Simulation summary

r2SCAN meta-GGA gives triclinic CoCuAu₄Sn₈ in P1̄ an E_form of -0.1 eV per atom.

r2SCAN meta-GGA gives an atomically thin sheet of monoclinic NiNb₂S₄Se₂ in C2/m (thickness 1 layer) (remark: doubtful: it includes the strain energy of another functional's geometry) an E_form of -0.9 eV per atom.

HSE06 hybrid DFT gives orthorhombic CaCu₂O₃ in Pmmn (remark: doubtful: it includes the strain energy of another functional's geometry) an E_form of -1.3 eV per atom.

PET-OMat-S (machine-learned potential) predicts that Ca3FeN3 in Cmcm has an E_form of -0.8 eV per atom.

GGA-PBEsol gives orthorhombic Cu₂ZnAlGa in Fmm2 an E_form of -0.1 eV per atom.

GGA-PBEsol predicts that YAgPb2S4 in P2/m has an E_form of -0.9 eV per atom.

MACE-MPA-0 (machine-learned potential) gives orthorhombic HfPTe in Immm an E_form of -0.8 eV per atom.

MACE-MPA-0 (machine-learned potential) gives tetragonal MnCoPd₂Ni₈ in I4mm an E_form of 0.0 eV per atom.